Formula	Symmetry	Case	Theory	Result
Al4Te2SeS	P3m1	+2% uniaxial strain along [1-100]	PBE+D3(BJ)	me* 0.42 mₑ
ScGe2SbS5	P3m1	-	rev-vdW-DF2	cell volume per atom 21.4 Å^3/atom